Calculated properties

Task: estimate the r²SCAN result for Au5Ag6Ga in Immm.
Answer: formation energy per atom -0.07 eV/atom

Q: What does TASK give for the (100) Sn2Ir2Ce surface in P4/nmm (8.8 Å thick layer)?
A: The theoretical band-gap energy is 0.00 eV.

Q: What does HSE give for a Sn atom occupying an As lattice site in ordered In0.25Ga0.75P0.5As0.5 in Amm2 (1/8 substitution)?
A: The theoretical largest energy gap near the Fermi level is 0.598 eV and the theoretical E_LUMO − E_HOMO is 0.000 eV.

Q: What does HSE give for the (010) surface of AlNbO4 in P21212 (9.9 Å film)?
A: The electron affinity is 3.68 eV.